DFT results

formula; method; remark; result
Si0.375Ge0.53125Sn0.09375/Ge on Ge(110); HSE06 + SOC; -; "conduction band lineup (Ge measured from Si0.375Ge0.53125Sn0.09375) 0.056 eV; valence band lineup (Si0.375Ge0.53125Sn0.09375 measured from Ge) -0.137 eV; calculated bandgap of Si0.375Ge0.53125Sn0.09375 0.797 eV; calculated bandgap of Ge 0.716 eV"
interface of LaGa0.75In0.25O3 with K0.5Ag0.5NbO3, (001) orientation, at the in-plane lattice constant of LaGa0.75In0.25O3; a dielectric-dependent hybrid + SOC; this method failed a lab check: barrier for electrons; conduction band lineup (K0.5Ag0.5NbO3 measured from LaGa0.75In0.25O3) -2.368 eV
interface of Si0.9375Ge0.03125Sn0.03125 with SiGe (25% Ge), (001) orientation, at the in-plane lattice constant of Ge; HSE06 + SOC; -; "conduction band lineup (Si0.75Ge0.25 measured from Si0.9375Ge0.03125Sn0.03125) 0.096 eV; valence band lineup (Si0.9375Ge0.03125Sn0.03125 measured from Si0.75Ge0.25) -0.070 eV; calculated bandgap of Si0.9375Ge0.03125Sn0.03125 0.511 eV; calculated bandgap of Si0.75Ge0.25 0.537 eV"
interface of AlGaN (18.75% Al) with aluminum nitride, (0001) orientation, at the in-plane lattice constant of GaN; HSE06 + SOC; -; "conduction band lineup (AlN measured from Al0.1875Ga0.8125N) 1.153 eV; calculated bandgap of Al0.1875Ga0.8125N 3.572 eV; calculated bandgap of AlN 5.080 eV"
interface of GaAsSb (37.5% Sb) with GaPSb (75% Sb), (001) orientation, at the in-plane lattice constant of InP; HSE06 + SOC; -; "conduction band lineup (GaP0.25Sb0.75 measured from GaAs0.625Sb0.375) 0.386 eV; valence band lineup (GaAs0.625Sb0.375 measured from GaP0.25Sb0.75) -0.165 eV; calculated bandgap of GaAs0.625Sb0.375 0.637 eV; calculated bandgap of GaP0.25Sb0.75 0.858 eV"
interface of SiSn (9.375% Sn) with germanium, (001) orientation, at the in-plane lattice constant of Si0.3125Ge0.6875; HSE06 + SOC; -; "conduction band lineup (Ge measured from Si0.90625Sn0.09375) 0.529 eV; valence band lineup (Si0.90625Sn0.09375 measured from Ge) -0.571 eV; calculated bandgap of Si0.90625Sn0.09375 0.742 eV; calculated bandgap of Ge 0.699 eV"
β-Ga2O3/β-Al1.25In0.5Ga0.25O3 on β-Ga2O3(−201); a dielectric-dependent hybrid + SOC; -; "conduction band lineup (β-Al1.25In0.5Ga0.25O3 measured from β-Ga2O3) 0.624 eV; calculated bandgap of β-Ga2O3 5.050 eV; calculated bandgap of β-Al1.25In0.5Ga0.25O3 5.586 eV"
InP0.625Sb0.375/In0.75Ga0.25As on InAs(001); HSE06 + SOC; -; "conduction band lineup (In0.75Ga0.25As measured from InP0.625Sb0.375) -0.431 eV; valence band lineup (InP0.625Sb0.375 measured from In0.75Ga0.25As) 0.126 eV; calculated bandgap of InP0.625Sb0.375 0.531 eV; calculated bandgap of In0.75Ga0.25As 0.226 eV"